formula	space group	case	functional	remark	calculated smallest direct gap [eV]
Cd3Sn3Se2Te4	C2/m, monoclinic	lattice fixed to that of Pb3Sn3Se2Te4	HISS	doubtful	0.809